Calculated properties

GGA-PBEsol run on AlTe (space group Fm-3m), +0.75% uniaxial strain along [001] finished: lowest optical phonon at the zone centre (negative if imaginary) = 134.1 cm⁻¹